Calculated properties

GGA-PBEsol run on Ga2Al4P5As [Cm], Pb dopant on an Al site (site 3 of 4), 1 in every 12 substituted finished: substitution energy E_sub = 2.45 eV
mBEEF run on δ-elemental chromium, substitutional Pd atom (12-fold site), 1 in every 32 substituted finished: substitution energy E_sub = 0.47 eV
r2SCAN+SOC run on potassium metaniobate (KNbO3) [Amm2], Na dopant on a K site, 1 in every 6 substituted finished: substitution energy E_sub = 0.32 eV
HSE run on Mg3Nb6O11 [P-3m1], Li substituting for Mg (4-fold site), 1 in 9 (remark: doubtful: it includes the strain energy of another functional's geometry) finished: substitution energy E_sub = 1.35 eV
LDA run on Cu2C3S3 [P-1], Pt substituting for S (site 2 of 3), 1 in 12 (remark: doubtful: it includes the strain energy of another functional's geometry) finished: substitution energy E_sub = 1.80 eV
OFR2 run on BaPdZn2 [Cmcm], Pt dopant on a Pd site, 1 in every 8 substituted (remark: doubtful: it includes the strain energy of another functional's geometry) finished: substitution energy E_sub = -0.45 eV
PBEsol+D3(BJ) run on wurtz-stannite MgCu2SiS4, B dopant on a Si site, 1 in every 4 substituted (remark: doubtful: it includes the strain energy of another functional's geometry) finished: substitution energy E_sub = 1.21 eV
vdW-DF3-opt1 run on ZrTi2H4 [Fd-3m], Sn dopant on a Ti site, 1 in every 16 substituted (remark: doubtful: it includes the strain energy of another functional's geometry) finished: substitution energy E_sub = -0.73 eV
r2SCAN+D3(BJ) run on skippenite (Bi2Se2Te) [R-3m], Ag substituting for Bi, 1 in 14 (remark: doubtful) finished: substitution energy E_sub = 1.81 eV
PET-OMat-S (machine-learned potential) run on Ti3Sn [Pm-3m], Mg substituting for Ti, 1 in 24 finished: substitution energy E_sub = 0.48 eV
MACE-MPA-0 (machine-learned potential) run on CdZn3Te4 [P-4m2], Bi dopant on a Te site (next to 2 Cd and 2 Zn), 1 in every 16 substituted finished: substitution energy E_sub = 1.43 eV
MACE-MPA-0 (machine-learned potential) run on MgSn2 [R32], Zn dopant on a Mg site, 1 in every 8 substituted finished: substitution energy E_sub = 0.41 eV
HSE run on PrZn3P3 [P6_3/mmc], Ga dopant on a Zn site (3-fold site), 1 in every 18 substituted (remark: doubtful: it includes the strain energy of another functional's geometry) finished: substitution energy E_sub = -5.33 eV
rev-vdW-DF2 run on WAl5 [P6_322], Zn dopant on a W site, 1 in every 8 substituted (remark: doubtful: it includes the strain energy of another functional's geometry) finished: substitution energy E_sub = 1.99 eV
PBEsol+D3(BJ) run on ZnGa2SSe3 [P1], Hg dopant on a Zn site, 1 in every 5 substituted (remark: doubtful: it includes the strain energy of another functional's geometry) finished: substitution energy E_sub = 0.73 eV
r²SCAN run on AuTlS2 [P4/mbm], Ag dopant on an Au site, 1 in every 8 substituted finished: substitution energy E_sub = 0.59 eV
r2SCAN+D3(BJ) run on Bi2Te3-type indium sesquitelluride [R-3m], Sb dopant on a Te site (6-fold site), 1 in every 21 substituted finished: substitution energy E_sub = 0.98 eV
PET-OMat-S (machine-learned potential) run on Mn5Si3-type Y5Si3, Pd dopant on a Si site, 1 in every 12 substituted finished: substitution energy E_sub = 0.46 eV
r2SCAN+rVV10 run on trinickel silicide (Ni3Si) [Pm-3m], In dopant on a Ni site, 1 in every 24 substituted finished: substitution energy E_sub = 2.05 eV
r2SCAN+SOC run on Ca2Cu3ZnGa4 [P-4m2], Sn substituting for Ga (site 3 of 3), 1 in 16 (remark: doubtful: it includes the strain energy of another functional's geometry) finished: substitution energy E_sub = -0.03 eV
HSE run on Ag2SnTiS4 [Pmn2_1], Bi dopant on a Sn site, 1 in every 4 substituted (remark: doubtful: it includes the strain energy of another functional's geometry) finished: substitution energy E_sub = 1.08 eV
LDA run on SrCu2O2 [I4_1/amd], Rh dopant on a Cu site, 1 in every 12 substituted (remark: doubtful: it includes the strain energy of another functional's geometry) finished: substitution energy E_sub = 1.84 eV
HSE run on SrCo3Ge2 [P6/mmm], Al dopant on a Ge site, 1 in every 12 substituted (remark: doubtful: it includes the strain energy of another functional's geometry) finished: substitution energy E_sub = 0.59 eV
GGA-PBEsol run on Cu2CdGeSe2Te2 [Fmm2], Br dopant on a Te site, 1 in every 8 substituted finished: substitution energy E_sub = -0.14 eV